Computed values

Formula; Symmetry; System; Functional; Remark; Result; expt.
Li3Nb3FeOs2Sn3; Imm2, no. 44; -; PBEsol; -; compression modulus 172 GPa; -
CsIrTe2; P63/mmc, no. 194; -; optB88-vdW; -; "elastic stiffness constant C13 28.39 GPa; elastic stiffness constant C33 60.21 GPa; elastic stiffness constant C44 22.36 GPa; ν (Hill average) 0.277; vL (polycrystal) 3.270 km s⁻¹; aggregate shear-wave velocity VS 1.817 km s⁻¹"; -
NaCdPO4; I-4; -; GW (G₀W₀@r²SCAN); -; calculated band gap Eg 6.01 eV; -
AgPd3AuSn; P1, no. 1; -; PET-OMat-S (machine-learned potential); -; atomic volume 17.0 A^3/atom; -
Mn2FeAl; P4/mmm, no. 123; with the lattice vectors of Mn2FeGa; PBEsol; without LO-TO splitting; highest Γ-point phonon frequency 402 cm^-1; -
HfIr3; Pm-3m; +1.5% shear strain between [001] and [110]; r2SCAN; without LO-TO splitting; highest Γ-point phonon frequency 177 cm^-1; -
TiWSi2O8; Imm2, no. 44; -; r2SCAN; -; atomic volume 9.3 A^3/atom; -
pyrite-type osmium diselenide; -; -; r2SCAN; -; "ρ_calc 10.81 g/cm3; average distance from each atom to its closest neighbor 2.486 Å; length of lattice vector a 5.980 Å; average bond length from Os to its 6 closest atoms 2.486 Å"; a = 5.93 Å (C2 (pyrite type))
Mg3GeO; Pm-3m, no. 221; -; WC; without LO-TO splitting; highest Γ-point phonon frequency 419 cm^-1; -
lead(II) oxide (PbO); Pnma, no. 62; at 3 gigapascals; HSE06; -; calculated band gap Eg 2.38 eV; PbO (phase not stated) at ambient pressure: band gap = 1.9 eV (298 K)
NaAg3HfS4; P-43m, no. 215; -; PBEsol; -; atomic volume 24.3 A^3/atom; -
HfW3Se7Te; P3m1, no. 156; -; vdW-DF-cx; -; ΔEf -0.60 eV per atom; -